DFT results

PS3Sc8Te3 [R-3m]; r²SCAN; CIE L* 68; CIELAB red-green coordinate a* 3; b* (CIELAB color) 9; metric chroma C*ab 10
SrMgRh4 [F-43m]; r²SCAN; CIE L* 86; CIELAB red-green coordinate a* 2; b* (CIELAB color) 7; metric chroma C*ab 7
HfRu4Al3 [Pmmm]; r²SCAN; CIE L* 66; CIELAB red-green coordinate a* 0.00; b* (CIELAB color) -6; metric chroma C*ab 6
Mg2PtIn8 [P4/mmm]; r²SCAN; CIE L* 94; CIELAB red-green coordinate a* 0.00; b* (CIELAB color) 0.00; metric chroma C*ab 0.00
rhombohedral Bi [R-3m]; r²SCAN+rVV10; CIE L* 91; CIELAB red-green coordinate a* -2; b* (CIELAB color) -1; metric chroma C*ab 2
In2Ta3Se6 [P-6m2]; r²SCAN+rVV10; CIE L* 68; CIELAB red-green coordinate a* 0.00; b* (CIELAB color) -8; metric chroma C*ab 8
CuSb2Tm [P4/nmm]; r²SCAN; CIE L* 75; CIELAB red-green coordinate a* 2; b* (CIELAB color) 0.00; metric chroma C*ab 2
CoFeRh2 [I-4m2]; r²SCAN; CIE L* 85; CIELAB red-green coordinate a* -1; b* (CIELAB color) 0.00; metric chroma C*ab 1
Ba3Cu2Zn2P4 [P-3m1]; r²SCAN; CIE L* 69; CIELAB red-green coordinate a* 0.00; b* (CIELAB color) 5; metric chroma C*ab 5
MgRh5Ti4 [P4/mmm]; r²SCAN; CIE L* 72; CIELAB red-green coordinate a* 1; b* (CIELAB color) -4; metric chroma C*ab 4
Ba2IrPt3Sn4 [P-4m2]; r²SCAN; CIE L* 79; CIELAB red-green coordinate a* 2; b* (CIELAB color) 11; metric chroma C*ab 11
Eu5Cd2Sb5F [Cmcm]; r²SCAN+rVV10; CIE L* 66; CIELAB red-green coordinate a* 0.00; b* (CIELAB color) -7; metric chroma C*ab 7
CuY3Zn2 [Cmmm]; r²SCAN; CIE L* 73; CIELAB red-green coordinate a* 1; b* (CIELAB color) 2; metric chroma C*ab 3
Al4HoNi [Cmcm]; r²SCAN; CIE L* 80; CIELAB red-green coordinate a* -1; b* (CIELAB color) -1; metric chroma C*ab 1
Ge5Sc2 [Pmmn]; r²SCAN; CIE L* 82; CIELAB red-green coordinate a* 3; b* (CIELAB color) 4; metric chroma C*ab 5
NbPt12Ti3 [P4/mmm]; r²SCAN; CIE L* 82; CIELAB red-green coordinate a* 4; b* (CIELAB color) -4; metric chroma C*ab 6
Hf3Ni2Si3 [Cmcm]; r²SCAN; CIE L* 75; CIELAB red-green coordinate a* -1; b* (CIELAB color) 3; metric chroma C*ab 3
B4TiY [P6/mmm]; r²SCAN; CIE L* 73; CIELAB red-green coordinate a* -3; b* (CIELAB color) 0.00; metric chroma C*ab 3
IrRh6V [P4/mmm]; r²SCAN; CIE L* 90; CIELAB red-green coordinate a* -1; b* (CIELAB color) 0.00; metric chroma C*ab 1
MgVIr2 [P4/mmm]; r²SCAN; CIE L* 78; CIELAB red-green coordinate a* 1; b* (CIELAB color) -1; metric chroma C*ab 2
PdSb2Sm [P4/nmm]; r²SCAN; CIE L* 73; CIELAB red-green coordinate a* 10; b* (CIELAB color) -1; metric chroma C*ab 10
Ru4TaZr5 [P4/mmm]; r²SCAN; CIE L* 78; CIELAB red-green coordinate a* 1; b* (CIELAB color) 3; metric chroma C*ab 3
BMg2Pd2Pt4 [I4/mmm]; r²SCAN; CIE L* 84; CIELAB red-green coordinate a* 3; b* (CIELAB color) 5; metric chroma C*ab 6
GdSbZr [I4/mmm]; r²SCAN+rVV10; CIE L* 71; CIELAB red-green coordinate a* 1; b* (CIELAB color) 1; metric chroma C*ab 2
InY2Zr [P4/mmm]; r²SCAN; CIE L* 76; CIELAB red-green coordinate a* -3; b* (CIELAB color) -1; metric chroma C*ab 3
Hf2Zr [Cmcm]; r²SCAN; CIE L* 82; CIELAB red-green coordinate a* -3; b* (CIELAB color) 1; metric chroma C*ab 3
ordered Ni3As0.5P0.5 [Amm2]; r²SCAN; CIE L* 76; CIELAB red-green coordinate a* 1; b* (CIELAB color) 4; metric chroma C*ab 5
BaMg2NiZn [P4/mmm]; r²SCAN; CIE L* 75; CIELAB red-green coordinate a* -1; b* (CIELAB color) -4; metric chroma C*ab 4
Al3HfIr2NiZr2 [Amm2]; r²SCAN; CIE L* 79; CIELAB red-green coordinate a* -5; b* (CIELAB color) 2; metric chroma C*ab 5
La2Au3Ge [Fmmm]; r²SCAN; CIE L* 75; CIELAB red-green coordinate a* -2; b* (CIELAB color) 8; metric chroma C*ab 8
Al3Hf3IrPd2 [P-62m]; r²SCAN; CIE L* 80; CIELAB red-green coordinate a* -1; b* (CIELAB color) 10; metric chroma C*ab 10
Ba2SSe3Ti [Immm]; r²SCAN+rVV10; CIE L* 67; CIELAB red-green coordinate a* -1; b* (CIELAB color) 13; metric chroma C*ab 13